compound	space group	method	energy of the lowest-lying plasmon mode for the most conducting or the mean polarization [eV]
Zr3Sb	Pm-3n	r2SCAN+rVV10, for the best-conducting or the mean polarisation	17.74